Compound & Symmetry & System & Method & Remark & Calculated largest spacing between adjacent energy levels near the Fermi level [eV] & Calculated occupied-unoccupied gap [eV] \\
\hline
Na$_{3}$CrCl$_{6}$ & P$\bar{3}$1c, trigonal & substitutional selenium impurity at the chlorine site, on 1 of 24 sublattice sites & r²SCAN+rVV10 & doubtful & 0.877 & 0.791 \\
CN & Pnnm, orthorhombic & substitutional gallium impurity at the carbon site, on 1 of 32 sublattice sites & PBEsol & - & 2.818 & 0.000 \\